DFT results

When H in Rh containing 2500 ppm Ir at 150 °C and +1.5 GPa is calculated with PBE with harmonic transition-state theory and trapping (remark: positive pressure is hydrostatic tension), the log₁₀ of the apparent diffusion constant in m²·s⁻¹ is -11.94 and the log10 of the permeability in mol m⁻¹ s⁻¹ Pa^(−1/2) is -14.63.